Simulation summary

According to DFT-LDA, Pca2₁ ZrO2 with Al on 6.25% and W on 3.12% of the cation sites (stress-free, one SQS (Zr29Al2WO64), homogeneous switching, polar layers become spacers and spacers become polar) (remark: not checked against measurements) has an energy of the reversed state relative to the start, with the dopants left in place of 9.9 meV per formula unit and a spontaneous polarization (half the charge switched along c) of 50.5 μC/cm².
At the r2SCAN+rVV10 level, aluminum-doped tetragonal ZrO2 (P42/nmc) with a dopant cation fraction of 6.25%, compensating oxygen vacancies at a site fraction of 1.56% and the dopants filling neighboring cation planes one by one along the polar phase's c direction (no external stress, supercell composition Zr30Al2O63) shows a volume per cation site of 33.26 Å³.